First-principles data

With r²SCAN, we obtain for TiCu4Zn (space group F-43m, #216) an imaginary dielectric function ε_2 (interband only) at 0.5 eV of 94, an imaginary dielectric function ε_2 (interband only) at 0.75 eV of 136, an imaginary dielectric function ε_2 (interband only) at 1 eV of 65, an imaginary dielectric function ε_2 (interband only) at 1.25 eV of 38, an imaginary dielectric function ε_2 (interband only) at 1.5 eV of 37 and an imaginary dielectric function ε_2 (interband only) at 2 eV of 24. With r²SCAN, we obtain for SrMgAu4Sn2 (space group R-3m, #166) an imaginary dielectric function ε_2 (interband only) at 3 eV of 12 and an imaginary dielectric function ε_2 (interband only) at 5 eV of 4.2. With r2SCAN+rVV10, we obtain for TlAuS2 (space group P4/mbm) an imaginary dielectric function ε_2 (interband only) at 0.5 eV of 0.02, an imaginary dielectric function ε_2 (interband only) at 0.75 eV of 0.93, an imaginary dielectric function ε_2 (interband only) at 1 eV of 1.3, an imaginary dielectric function ε_2 (interband only) at 1.25 eV of 1.7, an imaginary dielectric function ε_2 (interband only) at 1.5 eV of 2.3 and an imaginary dielectric function ε_2 (interband only) at 2 eV of 8.3. With r²SCAN, we obtain for RhZnGa4 (space group I4/mcm, #140) an imaginary dielectric function ε_2 (interband only) at 0.5 eV of 76, an imaginary dielectric function ε_2 (interband only) at 0.75 eV of 67, an imaginary dielectric function ε_2 (interband only) at 1 eV of 58, an imaginary dielectric function ε_2 (interband only) at 1.25 eV of 27, an imaginary dielectric function ε_2 (interband only) at 1.5 eV of 22 and an imaginary dielectric function ε_2 (interband only) at 2 eV of 16.